First-principles data

Compound	Space group	System	Method	Remark	Result
amorphous HfO$_2$ on an amorphous InGaZnO$_4$ substrate	-	O atom (bonded to 2 Hf at 1.98 Å with an angle of 169°; 1.0 Å from the defect's centre; 2.4 Å into the amorphous HfO2 from the interface) at an O vacancy (charge 0; 1.9 Å into the amorphous HfO2 from the interface) in a stack	PBEsol ΔSCF on HSE06 geometries	atoms' shifts narrowly missed their lab check; one small model of the interface; includes a wider rearrangement of the stack; atoms move off their sites; the carrier is trapped on other atoms nearby	E$_B$ − ⟨E$_B$⟩ for O 1s (average taken inside the amorphous HfO$_2$ without the defect) -0.52 eV; initial-state contribution to the O 1s core-level shift relative to the mean line position inside defect-free amorphous HfO$_2$ -0.26 eV; core-hole relaxation contribution to the O 1s chemical shift vs. the defect-free a-HfO$_2$ interior average -0.26 eV
α-cristobalite SiO$_2$(101) slab with 4.9 single Si–OH groups per square nanometer of surface	-	reaction La-O-H* + ZnEt2 → La-O-ZnEt* + C2H6 (next cycle's ligand exchange; following O-H* + LaCp3 → O-La(C5H5)2* + CpH and then O-La(C5H5)2* + H2O → O-La(C5H5)(OH)* + CpH and then O-La(C5H5)(OH)* + H2O → O-La(OH)2* + CpH; the grafted La is bonded to two O and two OH of the surface), 1.63 nm² cell	HSE06-D3(BJ)//r2SCAN+rVV10	r2SCAN+rVV10 missed its lab check on barriers; a higher saddle may lie on the way; other bonds change too; the starting surface has a lower form	activation energy from the adsorbed state 0.63 eV
3C-SiC	F$\bar{4}$3m	vanadium replacing C, charge +3, V relaxed off the site, like an interstitial beside a vacancy	PBEsol (partly with r2SCAN force constants) + T-matrix	not checked against measurements; the defect's scattering is probably a little low; a charged defect's resonance can depend on the cell's size	first (lowest) phonon-scattering resonance frequency, from phase shifts, whether sharp or broad 4.0 THz
HfO2	Pca21	N on O's site next to N on O's site, charge -1, spin 1/2, on the O site with 3 Hf at a mean 2.10 Å and the O site with 4 Hf at a mean 2.18 Å, about C1 symmetry, nucleus: Hf with 2 N at 2.10 to 2.15 Å and 5 O at 2.12 to 2.21 Å, 2.1 Å from the atom with the most spin	DFT-HSE06	this charge is never the stable one; the electron may be partly the host's own; the isotropic part lacks core polarization	¹⁷⁷Hf principal hyperfine coupling constant (smallest in magnitude) -29.1 MHz; ¹⁷⁷Hf A-tensor eigenvalue of intermediate magnitude -29.4 MHz; largest-magnitude principal value of the ¹⁷⁷Hf hyperfine tensor -30.4 MHz
amorphous Al$_2$O$_3$ with 5.4 S-for-O substitutions per nm² on its originally clean surface	-	1.11 nm² cell	HSE06//r2SCAN+rVV10	a rebuilt layer, which a real surface needn't reach; one patch of a glass that a learned potential made	change in vacuum level on surface modification, aligned to the potential in the slab interior 1.22 eV
amorphous In-Ga-Zn oxide (In:Ga:Zn = 2:3:1)	-	O atom (bonded to 2 Ga and 1 Zn at 1.83 to 1.98 Å), defect-free, quenched sample 5	LAK on r2SCAN geometries	such values missed their lab check; a learned potential made the glass	NQCC C_Q for ¹⁷O 5.65 MHz
beta-Ga2O3	C2/m	Ca on Ga's site next to Ge on Ga's site, charge +1, spin 1/2, on the Ga site with 4 O at a mean 1.84 Å and the Ga site with 6 O at a mean 2.00 Å, about C1 symmetry, nucleus: Ca with 6 O at 2.18 to 2.31 Å, part of the defect, 2.31 Å from the atom with the most spin	DFT-HSE06	-	eQV_zz/h for ⁴³Ca -3.44 MHz; η 0.31; site spin magnetisation (Voronoi-cell integration) -0.001 electrons; s-projected spin magnetization within the atom's PAW sphere -0.001 electrons; d contribution to the site's PAW-sphere spin magnetisation -0.001 electrons
reaction Rh(EtCp)(cod)* + H* → Rh(cod)* + EtCpH* on Rh(100)	-	EtCpH: 1-ethylcyclopentadiene, cod: 1,5-cyclooctadiene	r2SCAN+rVV10//rev-vdW-DF2	the same calculation in rev-vdW-DF2 missed its lab check; an adsorbed state has a lower form, perhaps behind a barrier; may include the slab's own magnetism; the program warned about an electronic state; only an estimate, as no saddle converged	activation energy relative to the separately adsorbed reactants 0.87 eV
amorphous oxide with a metal composition of In:Ga:Zn = 1:4:1	-	O atom (bonded to 1 In and 2 Ga; 3.72 Å from the defect) at interstitial H (charge +1; as a hydroxyl; nearest metals Ga at 2.4 Å, Zn at 2.5 Å, In at 2.6 Å, In at 2.8 Å and Zn at 3.4 Å)	LAK on r2SCAN geometries	such values missed their lab check; a learned potential made the glass	NQCC C_Q for ¹⁷O 5.63 MHz
clean Si(001)-2×1	-	band of the wag of GeH2 bonded to Ge (mixed with the wag of H bonded to Ge and Si; the higher in wavenumber of 2 such; one mode per cell) at the reacting site after the step Ge2H6(g) → Ge2H5* + H* (at the two atoms of one dimer (bare Ge and bare Ge)), 2.4 nm² cell	DFT-PBEsol	the product may have lower forms	harmonic frequency 703 1/cm
wurtzite GaN	P63mc	P on N's site next to interstitial Be, charge +2, Cs symmetry, local vibrational mode: the 4th highest of 6, in a phonon gap	DFT-r2SCAN	-	polar angle θ of the displacement relative to c (defect Be) 9 °
threefold As with two Ga and one As neighbour, carrying a dangling bond, near the interface of Al$_2$O$_3$ on As-terminated GaAs(001)	-	1.6 Å into the GaAs from interface 2, the lower As-terminated (001) face of GaAs against Al2O3, total charge 0, reaction: As-H + H′2 → As-H′ + HH′	RPBE	one path at one site in one model; an end point may not be fully relaxed; the path dips below its end; not checked against measurements	energy of the final state with respect to the neutral passivated site alone and a free H$_2$ molecule 0.60 eV
Ru	P6$_3$/mmc	substitutional-interstitial Ta-O pair (Ta on the Ru site), 96-site supercell, 2.76 Å apart, sharing 3 host neighbours, O beside 4 Ru	DFT-r2SCAN	-	shortest O-Ru interatomic distance 1.89 angstrom
amorphous ternary oxide containing gallium and zinc in a mole ratio of 1 to 5	-	Zn atom (bonded to 4 O; 3.99 Å from the defect) at an O vacancy holding one H (charge -1; as H on metal; the missing O was bonded to 1 Ga and 3 Zn; nearest metals Zn at 1.6 Å, Zn at 2.2 Å, Zn at 2.2 Å, Ga at 2.3 Å and Zn at 3.3 Å)	DFT-r2SCAN	not checked against measurements; a learned potential made the glass; it may ionize in a larger cell; metals trap two of the electrons, and in HSE06 such forms are almost never as stable as charge +1; without the cell's charged background, about 0.2 eV higher per unit of positive charge; with the core hole its sign may differ	Zn 1s BE shift (initial state only) vs. mean Zn BE of the defect-free film -0.14 eV; Zn 1s binding energy shift in the initial-state approximation, relative to the same atom without the defect 0.10 eV
β-Si$_3$N$_4$(0001) slab with 6.0 NH$_2$ and 6.0 NH surface sites per nm²	-	reaction Si-N-H* + Ti(NMe2)4 → Si-N-Ti(NMe2)3* + HNMe2 (next cycle's ligand exchange; following N-H* + SiCl4 → N-SiCl3* + HCl and then N-SiCl3* + NH3 → N-SiCl2(NH2)* + HCl and then N-SiCl2(NH2)* + NH3 → N-SiCl(NH2)2* + HCl and then N-SiCl(NH2)2* + NH3 → N-Si(NH2)3* + HCl; the grafted Si is bonded to one NH of the surface), 1.50 nm² cell	HSE06-D3(BJ)//r2SCAN+rVV10	r2SCAN+rVV10 missed its lab check on barriers; includes a rearrangement after desorption	effective activation barrier E$_{eff}$ (maximum height of any state above any preceding state, desorption included) 0.72 eV
amorphous oxide with a metal composition of In:Ga:Zn = 5:1:6	-	Zn atom (bonded to 5 O; to 4 O without the defect; 2.44 Å from the defect) at interstitial H (charge -1; as a hydroxyl; nearest metals Zn at 2.3 Å, Zn at 2.4 Å, Zn at 2.5 Å, In at 2.5 Å and Zn at 2.8 Å)	HSE06 on r2SCAN geometries	such values missed their lab check; a learned potential made the glass; it may ionize in a larger cell; metals trap two of the electrons, and in HSE06 such forms are almost never as stable as charge +1	C_Q(⁶⁷Zn) -14.4 MHz